Relaxed structures from a DFT study of randomly placed Pd atoms on Cu sites in Cu (Fm-3m); 5.8 per 100 lattice sites

They can include metastable forms, forms that only their symmetry keeps from distorting, and reference structures, such as a clean host or a free molecule. Many lattices were held, and may come from another functional. Learned potentials proposed many of the starting structures, and made any amorphous part.

A periodic cell (196 Cu and 12 Pd atoms), relaxed in PBEsol with the lattice free:
208
Lattice="3.5859 -8.9623 8.9682 3.5723 -7.1676 -10.7543 12.5376 5.3807 0.0083" pbc="T T T"
Cu 5.328 -7.174 -8.973
Cu 7.13 -5.404 -9.003
Cu 10.761 -5.388 -8.965
Cu 8.974 -3.615 -9
Cu 12.542 -3.617 -8.933
Cu 16.109 -3.585 -8.945
Cu 14.353 -1.799 -8.915
Cu 5.358 -8.96 -7.168
Cu 8.907 -8.943 -7.215
Cu 3.562 -7.191 -7.163
Cu 10.771 -7.176 -7.195
Cu 7.113 -7.144 -7.205
Cu 5.297 -5.416 -7.183
Cu 8.983 -5.376 -7.206
Cu 12.544 -5.394 -7.16
Cu 16.107 -5.378 -7.167
Cu 10.78 -3.614 -7.165
Cu 14.317 -3.603 -7.162
Cu 12.537 -1.799 -7.169
Pd 7.106 -3.646 -7.132
Cu 14.339 0.007 -7.138
Cu 5.368 -10.788 -5.423
Cu 8.925 -10.758 -5.35
Cu 7.153 -8.984 -5.416
Cu 5.358 -7.161 -5.396
Pd 8.941 -7.151 -5.374
Cu 12.534 -7.169 -5.367
Cu 16.119 -7.161 -5.385
Cu 3.587 -5.378 -5.389
Cu 10.782 -5.361 -5.37
Cu 14.321 -5.387 -5.372
Cu 12.55 -3.598 -5.373
Cu 16.088 -3.602 -5.397
Cu 14.313 -1.819 -5.394
Cu 12.531 0.012 -5.387
Cu 10.741 -8.949 -5.342
Cu 7.102 -5.392 -5.323
Cu 5.31 -3.576 -5.333
Cu 8.978 -3.627 -5.329
Cu 7.129 -1.762 -5.32
Cu 10.804 -1.803 -5.331
Cu 8.93 -12.572 -3.584
Cu 7.169 -10.795 -3.598
Cu 14.355 -10.759 -3.569
Pd 5.372 -8.979 -3.584
Cu 8.92 -8.971 -3.558
Cu 12.537 -8.921 -3.553
Cu 16.133 -8.923 -3.609
Cu 3.571 -7.183 -3.586
Cu 14.329 -7.151 -3.576
Cu 17.915 -7.158 -3.596
Cu 10.759 -7.136 -3.561
Cu 5.34 -5.381 -3.561
Cu 12.547 -5.367 -3.582
Cu 16.1 -5.404 -3.587
Cu 7.145 -3.601 -3.597
Cu 10.759 -3.598 -3.564
Cu 14.332 -3.591 -3.587
Cu 3.586 -3.543 -3.564
Cu 5.336 -1.763 -3.589
Cu 8.989 -1.792 -3.61
Cu 12.524 -1.829 -3.564
Cu 7.165 0.044 -3.596
Cu 10.77 0.009 -3.585
Pd 14.316 0.008 -3.562
Cu 12.512 1.841 -3.588
Cu 10.706 -10.764 -3.539
Cu 7.149 -7.135 -3.528
Cu 8.951 -5.349 -3.534
Cu 8.914 -14.36 -1.798
Cu 7.145 -12.559 -1.795
Cu 10.721 -12.594 -1.815
Cu 14.325 -12.59 -1.79
Cu 5.388 -10.784 -1.761
Cu 8.892 -10.764 -1.826
Cu 12.566 -10.761 -1.829
Pd 16.145 -10.752 -1.777
Cu 7.174 -8.957 -1.756
Cu 10.726 -8.908 -1.83
Cu 14.322 -8.941 -1.813
Cu 17.939 -8.929 -1.789
Cu 5.367 -7.151 -1.753
Cu 16.157 -7.164 -1.805
Cu 8.947 -7.146 -1.782
Cu 12.521 -7.134 -1.803
Cu 3.614 -5.378 -1.776
Cu 10.747 -5.374 -1.772
Cu 7.148 -5.348 -1.766
Cu 14.332 -5.34 -1.806
Cu 5.346 -3.589 -1.775
Cu 8.977 -3.601 -1.775
Cu 12.528 -3.6 -1.779
Cu 16.107 -3.595 -1.754
Cu 1.777 -3.519 -1.788
Cu 14.32 -1.858 -1.773
Cu 3.575 -1.76 -1.787
Pd 7.173 -1.78 -1.786
Cu 10.736 -1.799 -1.79
Cu 5.345 0.037 -1.79
Cu 9.004 0.03 -1.794
Cu 12.48 0 -1.779
Cu 10.76 1.806 -1.791
Cu 12.529 3.605 -1.793
Pd 10.7 -10.726 -0.065
Cu 7.133 -14.349 0.006
Cu 8.888 -12.579 -0.025
Cu 7.17 -10.749 0.015
Cu 14.334 -10.746 0.003
Cu 5.39 -8.962 0.008
Cu 8.918 -8.914 0.004
Cu 12.53 -8.933 -0.024
Cu 16.174 -8.947 0.049
Cu 3.601 -7.213 0.022
Cu 7.153 -7.154 0
Cu 10.745 -7.164 0.008
Cu 17.922 -7.155 0.031
Pd 14.348 -7.141 0.016
Cu 5.354 -5.378 0.014
Cu 8.957 -5.382 0.005
Cu 12.512 -5.35 0.02
Cu 16.16 -5.34 0.026
Cu 7.163 -3.602 0.042
Cu 10.744 -3.59 0.011
Cu 14.321 -3.598 0.028
Cu 3.578 -3.544 -0.001
Cu 1.77 -1.781 0.004
Cu 5.343 -1.765 0.021
Cu 8.998 -1.783 0.028
Cu 12.503 -1.83 0.013
Cu 3.557 0 0
Cu 7.182 0.038 0.019
Cu 10.761 0.005 0.014
Pd 14.319 -0.007 0.014
Cu 5.37 1.77 0.002
Cu 8.982 1.797 0
Cu 12.519 1.82 0.018
Cu 10.778 3.564 0.01
Cu 7.171 -1.754 1.748
Cu 7.161 -12.538 1.802
Cu 5.397 -10.73 1.803
Cu 8.908 -10.719 1.828
Cu 7.161 -8.936 1.799
Cu 10.717 -8.922 1.827
Cu 14.381 -8.934 1.838
Cu 5.371 -7.182 1.797
Cu 8.951 -7.162 1.795
Cu 12.517 -7.164 1.829
Cu 16.171 -7.135 1.843
Cu 3.595 -5.391 1.817
Cu 7.154 -5.413 1.768
Cu 10.746 -5.384 1.799
Cu 14.332 -5.34 1.842
Cu 1.791 -3.56 1.823
Cu 5.323 -3.579 1.75
Cu 8.987 -3.59 1.778
Cu 12.529 -3.59 1.812
Cu 16.126 -3.586 1.815
Cu 3.554 -1.771 1.788
Cu 10.759 -1.792 1.807
Cu 14.318 -1.831 1.831
Cu 5.367 0.012 1.789
Cu 8.983 0.011 1.791
Cu 12.513 -0.004 1.832
Cu 10.753 1.79 1.804
Pd 12.591 -10.724 1.851
Pd 7.123 -3.585 3.541
Cu 5.392 -12.505 3.581
Cu 7.155 -10.722 3.597
Cu 5.375 -8.95 3.589
Cu 8.938 -8.931 3.603
Cu 12.555 -8.917 3.636
Cu 3.575 -7.187 3.585
Cu 7.157 -7.164 3.592
Cu 10.747 -7.162 3.598
Cu 14.34 -7.142 3.593
Cu 5.342 -5.417 3.586
Cu 8.971 -5.416 3.573
Cu 12.537 -5.375 3.601
Cu 16.133 -5.349 3.602
Cu 3.59 -3.595 3.575
Cu 10.771 -3.591 3.576
Cu 14.322 -3.582 3.609
Cu 8.985 -1.76 3.569
Cu 12.537 -1.795 3.602
Cu 10.753 0.007 3.598
Cu 14.33 -0.01 3.577
Cu 5.374 -10.734 5.382
Cu 7.15 -8.944 5.386
Cu 5.36 -7.186 5.381
Cu 8.949 -7.161 5.39
Cu 12.567 -7.164 5.387
Cu 3.58 -5.395 5.362
Cu 7.133 -5.421 5.408
Cu 10.785 -5.42 5.392
Cu 14.33 -5.361 5.376
Pd 8.99 -3.599 5.428
Cu 12.535 -3.583 5.389
Cu 16.123 -3.579 5.38
Cu 10.777 -1.759 5.387
Cu 14.331 -1.787 5.371
Cu 14.356 -3.576 7.14
Cu 5.356 -8.967 7.175
Cu 3.579 -7.174 7.158
Cu 7.141 -7.191 7.18
Cu 10.766 -7.188 7.178
Cu 8.957 -5.434 7.209
Cu 12.563 -5.406 7.157
Cu 16.101 -3.586 8.97

A periodic cell (196 Cu and 12 Pd atoms), relaxed in PBEsol with the lattice free:
208
Lattice="3.57 -7.1675 -10.7507 -10.7445 3.5717 -7.1705 7.1669 10.75 -3.5737" pbc="T T T"
Cu 0.004 7.138 -21.454
Cu -1.732 3.58 -19.715
Cu 0.022 5.368 -19.702
Cu -5.352 -1.807 -17.875
Cu -3.533 -0.005 -17.885
Cu -1.742 1.751 -17.928
Pd -3.606 3.576 -17.946
Cu 0.041 3.583 -17.934
Cu -1.755 5.405 -17.93
Cu 1.809 5.372 -17.924
Cu 0.025 7.142 -17.948
Cu 3.518 1.797 -16.153
Cu -5.353 -3.59 -16.126
Cu -7.159 -1.802 -16.119
Cu -3.561 -1.787 -16.122
Cu -5.36 -0.021 -16.109
Cu -1.77 0.003 -16.114
Cu -3.574 1.75 -16.081
Cu 0.045 1.753 -16.115
Pd -1.728 3.585 -16.072
Cu 1.77 3.589 -16.122
Cu 5.321 3.603 -16.144
Cu -3.595 5.403 -16.098
Cu 0.05 5.421 -16.115
Cu 3.563 5.363 -16.122
Cu -1.806 7.131 -16.12
Cu 1.843 7.143 -16.121
Pd 0.013 8.934 -16.126
Cu -5.327 -1.806 -14.361
Cu -7.159 -0.007 -14.359
Cu -3.565 -3.594 -14.346
Pd -0.03 -3.598 -14.336
Cu -1.819 -1.771 -14.324
Cu 1.768 -1.779 -14.343
Cu -3.566 -0.009 -14.32
Cu -0.005 -0.016 -14.323
Cu 3.503 -0.026 -14.327
Cu -5.362 1.774 -14.321
Cu -1.768 1.756 -14.287
Cu 1.778 1.787 -14.321
Pd 5.297 1.792 -14.287
Cu -3.588 3.579 -14.295
Cu 0.054 3.588 -14.274
Cu 3.515 3.618 -14.318
Cu 7.158 3.61 -14.301
Cu -5.364 5.378 -14.327
Cu -1.774 5.402 -14.284
Cu 1.789 5.388 -14.306
Cu 5.344 5.356 -14.317
Cu 0.011 7.148 -14.285
Cu 3.582 7.148 -14.307
Cu -3.571 7.161 -14.329
Cu -1.81 8.942 -14.31
Cu 1.831 8.939 -14.298
Cu 5.332 -0.058 -12.556
Cu -5.369 3.576 -12.554
Cu -5.328 7.143 -12.553
Cu -0.025 -5.417 -12.519
Cu -1.837 -3.605 -12.513
Cu 1.746 -3.568 -12.496
Cu -3.578 -1.803 -12.534
Cu -0.036 -1.78 -12.5
Cu 3.506 -1.811 -12.549
Cu -5.329 0.001 -12.546
Cu -1.792 -0.007 -12.518
Cu 1.729 -0.006 -12.535
Cu -7.135 1.744 -12.549
Cu -3.565 1.787 -12.54
Cu -0.006 1.785 -12.517
Cu 3.499 1.823 -12.505
Cu 7.185 1.838 -12.536
Cu -1.781 3.579 -12.54
Cu 1.771 3.598 -12.501
Cu 5.337 3.622 -12.499
Cu 8.96 3.596 -12.527
Cu -3.57 5.367 -12.539
Cu 0 5.38 -12.51
Cu 3.56 5.379 -12.51
Cu 7.135 5.367 -12.522
Cu 5.352 7.142 -12.523
Cu -1.791 7.168 -12.524
Cu 1.791 7.164 -12.514
Cu -3.574 8.94 -12.542
Cu 3.589 8.933 -12.523
Cu 0.003 8.955 -12.534
Cu -1.816 10.716 -12.536
Cu -7.154 -0.021 -10.754
Cu -8.981 1.749 -10.764
Cu -5.33 1.783 -10.781
Cu -7.12 3.6 -10.77
Cu -3.569 3.577 -10.764
Cu -5.34 5.362 -10.763
Cu -1.795 5.369 -10.753
Cu 8.93 5.367 -10.768
Cu 7.143 7.144 -10.751
Cu -3.568 7.151 -10.751
Cu -1.792 8.945 -10.752
Cu 1.747 -5.376 -10.703
Cu -0.045 -3.606 -10.737
Cu 3.545 -3.563 -10.69
Cu -1.809 -1.808 -10.734
Cu 1.724 -1.817 -10.71
Cu 5.369 -1.822 -10.683
Cu -3.569 -0.013 -10.747
Cu -0.024 -0.003 -10.72
Pd 3.556 -0.007 -10.716
Cu -1.799 1.788 -10.746
Cu 1.735 1.813 -10.714
Cu 5.352 1.848 -10.748
Cu -0.025 3.585 -10.74
Cu 3.555 3.592 -10.72
Cu 7.158 3.589 -10.738
Cu 1.774 5.377 -10.73
Cu 5.359 5.368 -10.729
Cu -0.009 7.167 -10.748
Cu 3.57 7.154 -10.729
Cu -5.31 8.946 -10.737
Cu 1.789 8.941 -10.741
Cu -3.556 10.743 -10.746
Cu 0 10.711 -10.73
Cu -1.8 12.534 -10.726
Cu -5.337 -0.041 -8.958
Cu -1.813 -0.011 -8.962
Pd -7.149 1.782 -8.963
Cu -3.586 1.783 -8.965
Cu -0.037 1.795 -8.954
Cu -8.95 3.581 -8.968
Cu -5.326 3.6 -8.964
Cu -1.811 3.579 -8.965
Cu 1.762 3.592 -8.959
Cu 5.374 3.596 -8.951
Cu -7.121 5.342 -8.958
Cu -3.569 5.369 -8.968
Cu -0.025 5.373 -8.972
Cu 3.569 5.366 -8.956
Cu 7.178 5.37 -8.961
Cu -5.346 7.142 -8.964
Cu 5.37 7.147 -8.972
Cu -1.796 7.158 -8.973
Cu 1.769 7.16 -8.968
Cu -7.086 8.943 -8.994
Cu -3.555 8.944 -8.964
Cu -0.017 8.945 -8.967
Cu 3.573 8.952 -8.961
Cu -1.782 10.739 -8.965
Cu 1.778 10.731 -8.969
Cu 0.004 12.528 -8.973
Cu 1.759 -3.601 -8.947
Cu -0.04 -1.813 -8.95
Cu 3.568 -1.819 -8.909
Cu 1.739 -0.001 -8.908
Cu 5.385 0.008 -8.892
Cu 3.572 1.825 -8.926
Cu -1.814 -1.816 -7.176
Cu 1.771 -1.83 -7.195
Cu -3.584 -0.023 -7.177
Cu -0.054 -0.007 -7.197
Cu 3.603 0.002 -7.189
Cu -5.343 1.777 -7.155
Cu -1.817 1.786 -7.186
Cu 1.77 1.824 -7.195
Cu -3.582 3.583 -7.173
Cu -0.027 3.584 -7.187
Cu 3.578 3.58 -7.191
Cu -5.351 5.378 -7.171
Cu -1.799 5.372 -7.188
Cu 1.745 5.368 -7.201
Cu 5.407 5.374 -7.197
Cu -3.563 7.155 -7.18
Cu -0.032 7.16 -7.192
Cu 3.573 7.156 -7.238
Cu 7.168 7.157 -7.175
Cu -1.793 8.949 -7.179
Cu 5.399 8.942 -7.213
Cu 1.744 8.956 -7.201
Cu -0.023 10.741 -7.181
Cu 3.567 10.763 -7.204
Cu 1.753 12.504 -7.178
Cu -7.147 3.602 -7.15
Cu 1.766 -3.57 -5.392
Cu -0.033 -1.829 -5.41
Cu -1.801 -0.018 -5.408
Pd 1.789 -0.005 -5.4
Cu -3.59 1.758 -5.418
Cu -0.042 1.808 -5.397
Cu 3.613 1.827 -5.397
Cu -5.391 3.579 -5.408
Cu -1.794 3.584 -5.422
Cu 1.755 3.563 -5.387
Cu -3.585 5.395 -5.405
Cu -0.025 5.364 -5.401
Pd 3.586 5.391 -5.38
Cu -1.793 7.153 -5.387
Cu 1.709 7.156 -5.411
Cu 5.447 7.167 -5.376
Pd 3.6 8.933 -5.411
Cu 7.174 8.968 -5.366
Cu 5.363 10.729 -5.364
Cu -0.033 -0.034 -3.604
Cu -1.809 1.753 -3.626
Cu 1.808 1.806 -3.606
Cu -0.051 3.601 -3.624
Cu 3.634 3.556 -3.597
Cu 1.745 5.404 -3.606
Cu 3.619 7.165 -3.521
Cu 5.413 8.963 -3.549
Pd -0.042 1.769 -1.782
Pd 1.834 3.627 -1.786

A periodic cell (196 Cu and 12 Pd atoms), relaxed in PBEsol with the lattice free:
208
Lattice="0.0046 7.1534 10.7433 0.002 -10.733 7.164 14.3611 0.0011 0.0055" pbc="T T T"
Cu 0.002 -1.779 1.79
Cu 3.607 -1.778 1.786
Cu 7.186 -1.774 1.786
Pd 10.748 -1.784 1.785
Cu 1.803 0.005 1.779
Cu 5.396 -0.012 1.793
Cu 8.939 0.029 1.79
Cu 12.587 0.019 1.782
Cu 0.002 -3.596 3.547
Cu 1.824 -1.768 3.538
Cu 0.009 0.047 3.544
Cu 12.569 -5.368 3.59
Cu 3.604 -3.561 3.563
Cu 7.179 -3.563 3.567
Cu 10.76 -3.59 3.61
Cu 5.397 -1.782 3.568
Cu 8.942 -1.778 3.613
Cu 12.562 -1.775 3.576
Cu 3.611 -0.003 3.572
Cu 7.176 -0.003 3.599
Cu 10.748 0.013 3.62
Cu 1.839 1.756 3.588
Cu 5.387 1.783 3.591
Cu 8.973 1.761 3.63
Cu 12.526 1.755 3.595
Cu 1.778 -7.166 5.333
Cu 5.38 -7.161 5.284
Cu 8.998 -7.156 5.336
Cu 3.596 -5.365 5.296
Cu 7.187 -5.334 5.327
Cu 1.802 -3.594 5.311
Cu 5.409 -3.565 5.331
Cu 3.599 -1.765 5.333
Cu 12.569 -7.16 5.353
Cu 10.768 -5.373 5.355
Cu 14.353 -5.365 5.361
Cu 8.972 -3.577 5.36
Cu 12.545 -3.592 5.362
Pd 0.006 -1.762 5.35
Cu 7.174 -1.794 5.368
Cu 10.767 -1.79 5.369
Cu 1.846 0.027 5.379
Cu 5.387 0 5.358
Cu 8.962 -0.007 5.403
Cu 12.53 0.024 5.382
Cu 0.006 1.727 5.413
Cu 3.62 1.787 5.375
Cu 7.171 1.796 5.371
Cu 10.752 1.791 5.399
Cu 1.845 3.563 5.399
Cu 5.388 3.577 5.375
Cu 12.532 3.569 5.433
Cu 1.785 -8.968 7.147
Cu 5.385 -9.014 7.149
Cu 8.995 -8.982 7.127
Cu 12.563 -8.945 7.141
Pd 7.149 -7.165 7.119
Cu 10.786 -7.162 7.121
Cu 14.356 -7.183 7.129
Cu 1.774 -5.371 7.116
Cu 12.54 -5.371 7.124
Cu 8.998 -5.332 7.141
Cu 0.001 -3.564 7.139
Cu 10.767 -3.578 7.147
Cu 8.965 -1.827 7.133
Cu 7.135 0.004 7.125
Cu 8.949 1.825 7.135
Cu 0.015 3.539 7.127
Cu 0.006 -10.719 7.17
Pd 3.614 -7.156 7.151
Cu 5.414 -5.332 7.155
Pd 3.595 -3.575 7.158
Cu 7.181 -3.584 7.157
Cu 1.808 -1.772 7.166
Cu 5.414 -1.775 7.16
Cu 12.539 -1.786 7.178
Cu 3.645 -0.002 7.154
Cu 10.778 -0.003 7.152
Cu 14.34 0.025 7.192
Cu 1.83 1.803 7.153
Cu 5.394 1.798 7.161
Cu 12.554 1.788 7.177
Cu 3.619 3.577 7.168
Cu 7.169 3.59 7.156
Cu 10.746 3.585 7.172
Cu 10.793 -8.997 8.95
Cu 14.357 -8.951 8.925
Cu 12.515 -7.18 8.937
Pd 14.351 -5.34 8.938
Cu 10.774 -1.818 8.944
Pd 8.917 -0.001 8.922
Cu 12.587 0.001 8.949
Cu 10.772 1.814 8.933
Cu 8.956 3.575 8.95
Cu 12.544 3.56 8.947
Pd 0.024 5.349 8.938
Cu 7.172 5.364 8.943
Cu 3.608 -8.978 8.972
Cu 7.162 -8.978 8.981
Cu 1.81 -7.189 8.966
Cu 5.395 -7.156 9.013
Pd 9.029 -7.161 8.998
Cu 3.586 -5.365 9.016
Cu 7.18 -5.331 8.986
Cu 10.807 -5.327 8.96
Cu 5.407 -3.583 8.997
Cu 8.978 -3.578 8.959
Cu 12.54 -3.55 8.961
Cu 1.805 -3.535 9.002
Cu 3.647 -1.78 9.005
Cu 7.151 -1.832 8.962
Cu 14.339 -1.816 8.971
Pd 1.812 0.01 8.984
Cu 5.41 0.004 8.971
Cu 3.65 1.805 8.971
Cu 7.137 1.832 8.958
Cu 14.35 1.83 8.968
Cu 1.847 3.539 8.959
Cu 5.385 3.599 8.959
Cu 3.591 5.362 8.956
Cu 10.767 5.353 8.958
Cu 10.758 3.546 10.72
Cu 7.166 3.596 10.748
Cu 5.39 5.378 10.742
Cu 8.945 5.366 10.708
Cu 12.572 5.357 10.741
Cu 3.597 7.15 10.738
Cu 3.599 -7.166 10.756
Cu 10.814 -7.155 10.801
Pd 14.351 -7.205 10.813
Cu 7.169 -7.149 10.779
Cu 1.828 -5.352 10.792
Cu 5.39 -5.367 10.771
Cu 8.991 -5.329 10.785
Cu 12.534 -5.338 10.794
Cu 0.005 -3.566 10.798
Cu 3.608 -3.572 10.771
Cu 7.184 -3.585 10.774
Cu 10.766 -3.56 10.768
Cu 1.803 -1.803 10.794
Cu 5.406 -1.792 10.78
Cu 8.949 -1.826 10.781
Cu 12.592 -1.817 10.771
Cu 3.64 0.006 10.796
Cu 7.153 -0.003 10.787
Pd 10.803 0.003 10.798
Cu 14.334 0.003 10.782
Cu 1.817 1.814 10.788
Cu 5.397 1.8 10.768
Cu 8.937 1.822 10.77
Cu 12.595 1.821 10.757
Cu 0.024 3.562 10.779
Cu 3.613 3.585 10.758
Cu 1.832 5.364 10.77
Cu 8.974 -7.142 12.532
Cu 3.615 -5.37 12.539
Cu 7.182 -5.368 12.547
Cu 5.395 -3.585 12.543
Cu 3.603 -1.795 12.546
Cu 1.803 -0.001 12.531
Cu 0.015 1.781 12.543
Cu 3.606 1.799 12.546
Cu 7.173 1.793 12.547
Cu 1.814 3.586 12.544
Cu 5.398 3.595 12.531
Cu 8.939 3.567 12.539
Cu 12.591 3.56 12.543
Cu 10.762 -5.355 12.561
Cu 0.006 -5.348 12.584
Cu 1.814 -3.578 12.552
Cu 8.972 -3.584 12.564
Cu 12.563 -3.574 12.564
Cu 0.009 -1.784 12.551
Cu 7.181 -1.798 12.561
Cu 10.772 -1.82 12.585
Cu 5.396 -0.001 12.562
Cu 8.948 0.001 12.569
Cu 12.603 0.004 12.59
Cu 10.771 1.831 12.574
Cu 1.845 -5.377 14.301
Cu 5.386 -5.37 14.323
Cu 8.97 -5.375 14.334
Cu 12.542 -5.368 14.32
Cu 0.012 -3.552 14.306
Cu 3.604 -3.589 14.316
Cu 7.18 -3.597 14.32
Cu 10.767 -3.589 14.343
Cu 1.806 -1.791 14.312
Cu 5.39 -1.81 14.31
Cu 8.978 -1.798 14.328
Cu 12.572 -1.789 14.335
Cu 0.014 -0.006 14.329
Cu 3.588 -0.009 14.302
Cu 7.188 -0.005 14.327
Cu 10.775 0.002 14.314
Cu 1.801 1.779 14.303
Cu 5.395 1.801 14.301
Cu 8.974 1.791 14.321
Cu 1.832 -3.564 16.103
Cu 5.384 -3.601 16.101
Cu 8.978 -3.593 16.097
Cu 12.553 -3.566 16.107
Cu 0.006 -1.805 16.101
Cu 3.6 -1.818 16.075
Cu 7.183 -1.835 16.07
Cu 10.777 -1.787 16.092
Cu 7.185 -3.585 17.892
Cu 10.774 -3.566 17.865
